Computed values

Formula & Symmetry & Method & Bulk elastic modulus [GPa] \\
\hline
MnPdAs & P-62m & r²SCAN & 119 \\